K2OsBr4F2 (I4/mmm, No. 139) by r2SCAN+rVV10 -> computed least direct gap 1.12 eV